Calculations on MgCuAg14 (space group Amm2) with DFT-r2SCAN yield a copper electric field gradient (V_zz) of 1.77 ×10²¹ V/m², a (V_xx − V_yy)/V_zz at the Cu site of 0.52, a magnitude of e²qQ/h at the Cu site of 9.41 MHz and a highest-frequency Cu NQR line of 4.91 MHz.